DFT results

We ran r2SCAN ΔSCF on r2SCAN+rVV10 geometries on a surface Cu atom (bonded to 9 Cu, and to Cl of the adsorbate; 0.1 Å above the adsorbate-free surface's top heavy atom; one of 6 alike) beside the adsorbed product of the step SiH2Cl* → SiH2* + Cl* (earlier: SiH2Cl2 dissociates at its bond to Cl) on bare Cu(111) slab (coverage 1.14 per nm²) (remark: its lab check passed, but had no case like this; the product may have lower forms) and found that its Cu 2p3/2 binding energy (referenced to the Fermi level, calibrated to one measured line) is 932.55 eV, its ΔE_B(Cu 2p3/2) relative to the substrate line is -0.26 eV, its Cu 2p3/2 core-level shift excluding final-state screening, relative to the same line of the substrate is -0.39 eV and its final-state (screening) contribution to the Cu 2p3/2 binding energy shift from the substrate line is 0.13 eV.